First-principles data

Q: What does PBEsol give for neutral Ni<sub>Zr</sub> (site 3 of 3) in triclinic Ni<sub>2</sub>Zr<sub>5</sub> (P-1, #2) (28-atom cell)?
A: The electronic density of states near the Fermi level (within about 0.4 eV) is 1.093 states/eV per atom.

Task: estimate the r2SCAN result for Pb<sub>Hg</sub> in cubic Hg<sub>3</sub>Ta (Pm-3m, #221) (4.17% Pb).
Answer: electronic density of states near the Fermi level (within about 0.4 eV) 0.324 states/eV per atom

Q: What does optPBE-vdW give for Zr<sub>Ca</sub> in cubic AgCaZn<sub>4</sub> (F-43m, #216) (1 in 4)?
A: The electronic density of states near the Fermi level (within about 0.4 eV) is 0.441 states/eV per atom.

Task: estimate the optB88-vdW result for Si7C5Ge2 (Imm2).
Answer: electronic density of states near the Fermi level (within about 0.4 eV) 0.126 states/eV per atom

Task: estimate the N12 result for monoclinic Rh<sub>4</sub>SbSn<sub>3</sub> (Pm, #6).
Answer: electronic density of states near the Fermi level (within about 0.4 eV) 0.442 states/eV per atom

Task: estimate the PBEsol result for tetragonal CoLaNSn (P4/nmm, #129).
Answer: electronic density of states near the Fermi level (within about 0.4 eV) 0.754 states/eV per atom, spin polarisation of the electronic states near the Fermi level -26.45 % and largest atomic spin magnetic moment 0.351 μ_B

Q: What does HSE06 give for Sb<sub>Bi</sub> in trigonal PtBi<sub>2</sub> (platinum dibismuthide) (P-3m1, #164) (16.7% Sb)?
A: The electronic density of states near the Fermi level (within about 0.4 eV) is 0.441 states/eV per atom.

Task: estimate the r2SCAN result for monoclinic Hf<sub>2</sub>Ni<sub>2</sub>Si<sub>3</sub> (P2<sub>1</sub>/m, #11).
Answer: electronic density of states near the Fermi level (within about 0.4 eV) 0.386 states/eV per atom